Simulation summary

Crystal & Space group & Case & Functional & Remark & Vacuum work function [eV] & measured \\
\hline
Fe$_{2}$B(100) surface & I4/mcm, #140 & 5.0 Å slab & PBEsol & - & 3.68 & Fe2B (I4/mcm): work function = 3.3 eV \\
Ag$_{3}$Au$_{4}$La$_{2}$ & - & (001) film, ≈7-Å-thick layer with the outermost Au substituted by Cu, indices in the ordered crystal's lattice basis & vdW-DF3-opt1 & - & 3.66 & - \\
Hf6AgSb2 & - & (10-10) film, about 13 Å thick (on the ordered crystal's own axes) & SCAN+rVV10 & - & 4.15 & - \\
ZnCoIr$_{2}$ & - & (110) film, ≈8-Å-thick layer & HSE06 & doubtful & 4.89 & - \\
AlIn$_{2}$Sb$_{3}$(100) surface & Pmmn, #59 & 10.0 Å slab & PBEsol & - & 4.25 & - \\
CuZr$_{2}$Ge$_{4}$(001) surface & Cmcm, #63 & 3.8 Å slab & PBEsol & - & 4.50 & - \\
TaCo2Ni & I-4m2 & (100) surface, 9.0 Å film & OFR2 & - & 4.49 & - \\
Ta$_{2}$ZrHfSi$_{2}$(100) surface & I4mm, #107 & 9.5 Å slab & PBEsol & - & 4.12 & - \\
GaMn$_{3}$(10$\bar{1}$0) surface & P6$_{3}$/mmc, #194 & 13.2 Å slab & HSE12s & not the ground state; doubtful & 4.53 & - \\
GaZnZr$_{4}$(101) surface & P4/mcc, #124 & 8.2 Å slab & PBEsol & - & 3.66 & - \\
Sc$_{2}$C(11$\bar{2}$0) surface & P$\bar{3}$m1, #164 & 11.5 Å slab & HSEsol & - & 3.04 & - \\
MoAl & - & (100) film, about 8 Å thick & vdW-DF-cx & - & 3.89 & - \\
D03 WTa$_{3}$(110) surface & - & 9.2 Å slab & HSE06 & - & 4.90 & - \\
RuRh2 & I4/mmm & (001) surface, 5.7 Å film & PBEsol & - & 4.87 & - \\
BiPtSb(001) surface & P2$_{1}$3, #198 & 9.9 Å slab & GAM & - & 4.21 & - \\
HfPt2 & I4/mmm & (101) surface, 12.7 Å film & PBEsol & - & 4.91 & - \\